Within r²SCAN, Sc2RhIn intermetallic [Fm-3m, No. 225] is found to have a mean atomic volume of 19.4 Å3/atom. Within r²SCAN, Hf3O (hafnium oxide) [Cmmm, No. 65] is found to have a mean atomic volume of 17.0 Å3/atom. Ti25Mo5N29 (titanium molybdenum nitride) [P4/m, No. 83] was studied in r²SCAN, where its mean atomic volume equals 9.7 Å3/atom. TaPd6Al [P4/mmm] was studied in r²SCAN, where its mean atomic volume equals 14.8 Å3/atom. SbSiSe [Pnna, No. 52] was studied in r2SCAN+rVV10, where its mean atomic volume equals 28.7 Å3/atom. Sc2ZrGa intermetallic [P-3m1, No. 164] was studied in r²SCAN, where its mean atomic volume equals 21.1 Å3/atom. Within r²SCAN, AgVF6 (silver vanadium fluoride) [C2/m, No. 12] is found to have a mean atomic volume of 14.4 Å3/atom. Within r2SCAN+rVV10, Ba2BiGaO6 (barium bismuth gallium oxide) [Fm-3m, No. 225] is found to have a mean atomic volume of 13.8 Å3/atom.